Computed values

α-Al2O3 (R-3c), Cl_O-La_Al, charge 0, spin 1/2, about C1 symmetry, nucleus: O with 3 Al at 1.82 to 1.86 Å and 1 La at 2.17 Å, 2.17 Å from the atom with the most spin
functional: HSE06
remark: this charge is never the stable one
p-projected spin magnetization within the atom's PAW sphere: 0.023 electrons